Computed values

crystal & symmetry & system & functional & result \\
\hline
SnMn$_{3}$ & - & thin (0001)-oriented layer, film thickness ~8 Å & DFT-PBE & D(E) averaged from about 0.2 eV below to about 0.2 eV above E$_{F}$ 1.058 states/eV per atom; DOS spin polarization near E$_{F}$ -3.92 %; highest spin moment of any atom 2.643 Bohr magnetons \\
trigonal NiFe$_{2}$(10-11) surface & P-3m1 & film thickness 7.9 Å & DFT-PBEsol & D(E) averaged from about 0.2 eV below to about 0.2 eV above E$_{F}$ 1.177 states/eV per atom; DOS spin polarization near E$_{F}$ -66.02 %; highest spin moment of any atom 2.784 Bohr magnetons \\
B19 PtTi & Pmma & - & DFT-PBE & D(E) averaged from about 0.2 eV below to about 0.2 eV above E$_{F}$ 1.022 states/eV per atom; mean Fermi velocity ⟨v$_{F}$⟩ 3.364 10⁵ m/s \\
rhombohedral NbAlN$_{2}$(11-20) surface & R-3m & film thickness 7.2 Å & DFT (LDA) & D(E) averaged from about 0.2 eV below to about 0.2 eV above E$_{F}$ 0.371 states/eV per atom \\
3R-NbS2 & R3m & - & SCAN & D(E) averaged from about 0.2 eV below to about 0.2 eV above E$_{F}$ 0.841 states/eV per atom; mean Fermi velocity ⟨v$_{F}$⟩ 2.455 10⁵ m/s \\
orthorhombic CuPt$_{3}$(110) surface & Pmmm & film thickness 9.0 Å & WC & D(E) averaged from about 0.2 eV below to about 0.2 eV above E$_{F}$ 1.296 states/eV per atom \\
monoclinic VHfSe$_{4}$ & P2/m & - & DFT-PBE & D(E) averaged from about 0.2 eV below to about 0.2 eV above E$_{F}$ 0.430 states/eV per atom; DOS spin polarization near E$_{F}$ 71.73 %; highest spin moment of any atom 1.629 Bohr magnetons \\
4Hc-TaSe$_{2}$ & P6$_{3}$mc & nanosheet, N = 2 layers & DFT (LDA) & D(E) averaged from about 0.2 eV below to about 0.2 eV above E$_{F}$ 0.791 states/eV per atom \\
TiTaSi4 & C2/m & (110) surface, 10.2 Å film & DFT-PBEsol & D(E) averaged from about 0.2 eV below to about 0.2 eV above E$_{F}$ 0.497 states/eV per atom \\
orthorhombic MoNbSe$_{4}$ & Pmmn & nanosheet, N = 2 layers & PBE+D3(BJ) & D(E) averaged from about 0.2 eV below to about 0.2 eV above E$_{F}$ 0.622 states/eV per atom \\
tetragonal CoFeCeGe$_{2}$ & I-4m2 & - & DFT-PBEsol & D(E) averaged from about 0.2 eV below to about 0.2 eV above E$_{F}$ 1.084 states/eV per atom \\
orthorhombic TiHfN(100) surface & Pmn2$_{1}$ & film thickness 7.8 Å & DFT (LDA) & D(E) averaged from about 0.2 eV below to about 0.2 eV above E$_{F}$ 0.799 states/eV per atom \\